Computed values

Na4Ag2ICl5 in C2/m was studied in MACE-MPA-0 (machine-learned potential), where its transverse speed of sound in a polycrystal equals 1.606 km/s and its elastic Debye temperature equals 184.5 K.

Sb2Te2SeS in P-1 was studied in DFT-PBEsol, where its transverse speed of sound in a polycrystal equals 1.405 km/s and its elastic Debye temperature equals 152.3 K.

monoclinic GePbRb2Se4Sn in Cm, #8 was studied in PET-OMat-S (machine-learned potential), where its transverse speed of sound in a polycrystal equals 1.363 km/s and its elastic Debye temperature equals 141.4 K.

Within DFT-PBEsol, monoclinic Br3ClFrK2Rb in Pm, #6 is found to have a transverse speed of sound in a polycrystal of 1.413 km/s and an elastic Debye temperature of 139.0 K.

tetragonal IrRh5Ti2 in I4/mmm, #139 was studied in PET-MAD-S 1.6 (machine-learned potential), where its transverse speed of sound in a polycrystal equals 3.289 km/s and its elastic Debye temperature equals 450.9 K.

Within PET-OMAD-S (machine-learned potential), YSc5C2 in C2/m is found to have a transverse speed of sound in a polycrystal of 3.416 km/s and an elastic Debye temperature of 417.2 K.

rhombohedral AgCo3NbNi in R3m, #160 was studied in DFT-PBEsol, where its transverse speed of sound in a polycrystal equals 3.229 km/s and its elastic Debye temperature equals 466.0 K.

Within PET-OMat-S (machine-learned potential), orthorhombic CrOs4RuV6 in Imm2, #44 is found to have a transverse speed of sound in a polycrystal of 3.026 km/s and an elastic Debye temperature of 423.0 K.